Computed values

Compound & Symmetry & System & Method & Remark & Result \\
\hline
V$_7$Ge & Pm$\bar{3}$, no. 200 & substitutional In impurity at the Ge site, sublattice concentration 1/4 & r2SCAN meta-GGA & - & lattice parameter a 4.765 Å; mean dopant-site bond length (CN = 12) 2.741 Å; volumetric strain based on volume per atom 1.603 % \\
SrNi2In2 & C2/m & (110) surface, 11.4 Å film & GGA-PBEsol & - & E$_{surf}$ 1.1 J/m2 \\
Ta$_3$WRu$_2$ & - & (101) surface slab, roughly 9 Å in thickness, a {310} face of the cubic parent, outermost ruthenium substituted with cobalt & N12 & - & magnetization M 0.0 μB/atom \\
Ti$_2$Co & I4/mmm, no. 139 & - & r2SCAN meta-GGA & - & magnetization M 0.2 μB/atom \\
ordered Cd$_{0.25}$Hg$_{0.25}$Zn$_{0.5}$S & Pm, no. 6 & neutral S vacancy defect (next to 1 Cd, 2 Hg and 1 Zn), supercell size: 32 atoms, reference: pure elements & AM05 & doubtful: it includes the strain energy of another functional's geometry & defect formation enthalpy ΔH$_f$ 1.9 eV \\
Hf$_2$CN & P4/nmm, no. 129 & (1 0 0) facet, 4.8 Å thick layer & r²SCAN+SOC & - & N(E) within ~0.2 eV of E$_F$ 0.486 states/eV per atom \\
Hf12ZrAl3 & P4/mmm & neutral Hf vacancy (site 1 of 5), 32-atom cell & GGA-PBEsol & - & N(E) within ~0.4 eV of E$_F$ 0.976 states/eV per atom \\
Ta$_2$Si & I4/mcm, no. 140 & substitutional Zn impurity at the Si site, sublattice concentration 1/8 & r²SCAN+SOC & - & substitutional energy 1.5 eV \\
RuPt$_2$Ni$_2$Al$_5$ & P4mm, no. 99 & (1 1 0) facet, 4.2 Å thick layer & r2SCAN meta-GGA & - & workfunction 4.9 eV \\
ordered Zn$_{0.5}$Hg$_{0.5}$S & Pmc2$_1$, no. 26 & - & r2SCAN meta-GGA & - & density ρ 6.067 g cm⁻³; ⟨d$_{NN}$⟩ 2.392 Å; average distance between Zn and its 4 nearest neighbours 2.344 Å; average distance between Hg and its 4 nearest neighbours 2.561 Å \\
K$_2$PdF$_3$Br & Amm2, no. 38 & - & GAM & doubtful: it includes the strain energy of another functional's geometry & formation enthalpy -1.9 eV atom⁻¹ \\
Sr2CoNbO6 & Fm-3m & neutral Co-on-Nb antisite, 40-atom cell, from the pure elements & r2SCAN meta-GGA & doubtful & defect formation enthalpy ΔH$_f$ 9.1 eV \\
Pd$_4$BiAs$_3$ & Imm2, no. 44 & (0 1 0) facet, 12.0 Å thick layer & BEEF-vdW & doubtful: it includes the strain energy of another functional's geometry & E$_{surf}$ 0.9 J/m2 \\
ZrNiAuAl & P$\bar{3}$m1, no. 164 & - & GGA-PBEsol & without LO-TO splitting & maximum zone-center phonon frequency (no LO-TO splitting) 326 1/cm \\
NaH$_3$N$_2$C$_2$O$_3$ & P2$_1$/m, no. 11 & substitutional F impurity at the O site (site 1 of 3), sublattice concentration 1/12 & HISS & - & calculated largest energy gap near the Fermi level 3.088 eV; calculated HOMO-LUMO energy gap ΔE$_{HL}$ 3.088 eV; total magnetic moment per cell 1 μB; largest atomic spin magnetic moment 0.385 μB \\
ordered Hf$_{0.5}$Ti$_{0.5}$MoN & Imma, no. 74 & - & GGA-PBEsol & - & N(E) within ~0.4 eV of E$_F$ 0.497 states/eV per atom; G$_H$ 147.8 GPa; Hill-averaged Young's modulus 374.7 GPa; highest Γ-point phonon frequency of the simulation cell 627.0 1/cm; mixing enthalpy with respect to P4/nmm HfMoN and P4/nmm TiMoN 21.33 meV/atom; Voigt-Reuss-Hill Poisson ratio ν$_{VRH}$ 0.267 \\
Ti5Co6Ni & Immm & (001) surface, 11.8 Å film & r2SCAN meta-GGA & - & ⟨d$_{NN}$⟩ 2.413 Å; film thickness measured between the outermost atomic centers 10.41 Å; minimum distance between any two atoms 2.294 Å \\
La3Zn2Al & - & (110) film, about 13 Å thick & GGA-PBEsol & - & N(E) within ~0.2 eV of E$_F$ 0.880 states/eV per atom \\
LaH$_2$Cl & - & neutral Cl vacancy defect in a sheet, supercell size: 72 atoms, reference: pure elements & r²SCAN+D3(BJ) & - & defect formation enthalpy ΔH$_f$ 4.6 eV \\
IrO3 & R-3c & neutral O vacancy, 32-atom cell, O-rich & SevenNet-0 (machine-learned potential) & - & defect formation enthalpy ΔH$_f$ 0.6 eV \\
Y$_3$Si & - & (010) surface slab, slab thickness of about 14 Å & GGA-PBEsol & - & lattice parameter a 6.171 Å; lattice parameter b 7.656 Å; ⟨d$_{NN}$⟩ 2.892 Å; out-of-plane distance between the outermost atoms 12.31 Å \\
Ca$_2$RhIn$_8$ & P4/mmm, no. 123 & neutral Ca vacancy defect, supercell size: 33 atoms, reference: pure elements & N12 & doubtful: it includes the strain energy of another functional's geometry & defect formation enthalpy ΔH$_f$ 2.1 eV \\
ordered In$_{0.375}$Ga$_{0.625}$Se$_{0.75}$S$_{0.25}$ & Pm, no. 6 & neutral Se vacancy defect (site 5 of 6), supercell size: 32 atoms, reference: pure elements & r2SCAN meta-GGA & doubtful: it includes the strain energy of another functional's geometry & defect formation enthalpy ΔH$_f$ 2.1 eV \\
Cs2Rb2Cd4SbAs3 & I4mm & - & GGA-PBEsol & - & cell volume per atom 31 Å³/atom \\